[OFR2] zinc blende GaN in F-43m, Cl_{N}, 1 out of 16 (remark: doubtful): net magnetic moment of the simulation cell (spin only) = 0.370 μB, maximum atom-resolved spin moment = 0.016 μB
[r2SCAN] Zr2PtSi2 in Immm, neutral Zr_{Si}, 35-atom simulation cell: average outward displacement of the defect's nearest neighbors = 0.125 Å, maximum host-atom displacement = 0.151 Å
[r2SCAN] Al4CN2O in I-42m, neutral N vacancy, 40-atom cell: average outward displacement of the defect's nearest neighbors = 0.001 Å, maximum host-atom displacement = 0.050 Å
[r2SCAN] BaCuCrAs2 in I-4m2, neutral V_{Cr}, 25-atom simulation cell: density of states N(E) averaged over approximately EF ± 0.4 eV = 0.404 states/eV per atom, DOS spin polarization near EF = 79.05 %, net magnetic moment of the simulation cell (spin only) = 9 μB, maximum atom-resolved spin moment = 2.893 μB
[SCAN] V2PdAgS4 in P-3m1: density of states N(E) averaged over approximately EF ± 0.4 eV = 0.399 states/eV per atom
[HSEsol] KAg3CdC6N6 in P312, neutral V_{N}, 34-atom simulation cell: computed energy separation between the highest filled and lowest empty states = 1.583 eV, net magnetic moment of the simulation cell (spin only) = 1 μB, maximum atom-resolved spin moment = 0.608 μB
[r2SCAN] FeNi6Al in P4/mmm: net magnetic moment μ = 0.77 Bohr magnetons per atom
[HSE06] TiCu8 in I4/mmm, Mn substituting for Cu (next to 10 Cu and 2 Ti), 1 in 24 (remark: doubtful): net magnetic moment of the simulation cell (spin only) = 0.482 μB
[vdW-DF-cx] 4H-CdBr2, isolated sheet, 2 layers thick: electron affinity χ = 4.27 eV
[GAM] BaCoSi(100) slab in P4/nmm, 3.9-Å-thick slab (remark: doubtful: it includes the strain energy of another functional's geometry): surface formation energy = 0.84 J/m2
[PET-OMat-S (machine-learned potential)] Ti3Nb2Ru5 in P4/mmm: bulk modulus B0 = 215 GPa
[rev-vdW-DF2] IrGe4 in P3121, Mg substituting for Ge (site 2 of 3), 1 in 24: density of states N(E) averaged over approximately EF ± 0.4 eV = 0.287 states/eV per atom